Simulation summary

formula, space group, case, functional, remark, result
zinc-blende AlAs, F-43m, "Sn substituting for Al, 1 in 16", r2SCAN, "doubtful: the moment doesn't fit the electron count, so bands are partly filled on this k-mesh", net magnetic moment of the simulation cell (spin only) 0.703 Bohr magnetons; largest on-site spin moment 0.104 Bohr magnetons
calcium fluoride, Fm3̄m, "Hf replacing Ca, sublattice concentration 1/8", PBEsol, -, net magnetic moment of the simulation cell (spin only) 1.926 Bohr magnetons
breyite (calcium metasilicate), -, "In replacing Ca (site 3 of 3), sublattice concentration 1/6", LDA, -, net magnetic moment of the simulation cell (spin only) 0.944 Bohr magnetons; largest on-site spin moment 0.383 Bohr magnetons
RbNaPtF₆, P312, "neutral vacancy on the F sublattice, 27-atom host supercell", PBEsol, -, net magnetic moment of the simulation cell (spin only) 1 Bohr magnetons; largest on-site spin moment 0.405 Bohr magnetons